a-InGaZnO (In:Ga:Zn = 2:3:1), O atom (bonded to 2 Ga and 1 Zn; 2.85 Å from the defect) at an O vacancy holding two H (charge +2; as one H on metal and a hydroxyl; the missing O was bonded to 1 In and 2 Ga; nearest metals Ga at 1.9 Å, In at 1.9 Å, Ga at 3.1 Å, Ga at 3.2 Å and Ga at 3.6 Å) by r2SCAN (remark: such values missed their lab check; a learned potential made the glass; includes a lasting rearrangement of the glass) => oxygen-17 quadrupolar coupling C_Q 5.11 MHz, asymmetry parameter of the nuclear quadrupole interaction 0.37
a-InZnO (In:Zn = 1:1), 14 O atoms (those within 4 Å of the defect) at an O vacancy holding one H (charge -1; as H on metal; the missing O was bonded to 1 In and 3 Zn; nearest metals Zn at 2.2 Å, Zn at 2.2 Å, Zn at 2.2 Å, In at 2.3 Å and Zn at 2.7 Å) by r2SCAN (remark: not checked against measurements; a learned potential made the glass; it may ionize in a larger cell; metals trap two of the electrons, and in HSE06 such forms are almost never as stable as charge +1; without the cell's charged background, about 0.2 eV higher per unit of positive charge) => mean O 1s binding energy shift in the initial-state approximation, relative to the same atoms without the defect 0.10 eV
a-InGaO (In:Ga = 1:1), O atom (bonded to 2 In and 1 Ga; 3.70 Å from the defect) at an O vacancy (charge +2; the missing O was bonded to 3 In and 1 Ga; nearest metals In at 2.4 Å, In at 2.5 Å, Ga at 2.7 Å, In at 2.7 Å and Ga at 3.2 Å) by r2SCAN (remark: not checked against measurements; a learned potential made the glass; the structure isn't a minimum in HSE06; without the cell's charged background, about 0.2 eV higher per unit of positive charge; with the core hole its sign may differ) => O 1s BE shift (initial state only) vs. mean O BE of the defect-free film -0.29 eV, initial-state O 1s core-level binding energy shift relative to the same atom in the defect-free structure 0.21 eV
the reaction CH3OH* → CH3* + OH* on Ir(111) precovered with 7.8 Cl per nm², 1.03 nm² cell by r2SCAN+rVV10//rev-vdW-DF2 (remark: the same calculation in rev-vdW-DF2 missed its lab check on clean surfaces' barriers; the search may have missed a lower arrangement of the layer; a lower path, on which other bonds change too, may exist) => ETS relative to the gas-phase reactant 2.07 eV, ΔEa,app (covered − clean), with gas-phase reference states 0.65 eV